Simulation summary

Calculations on RuCo4Al5 in Cmmm with MACE-MPA-0 (machine-learned potential) yield a bulk modulus of 190 GPa. Calculations on orthorhombic GaBPAs in Pmm2, orthorhombic with PET-MAD-S 1.6 (machine-learned potential) yield a bulk modulus of 104 GPa.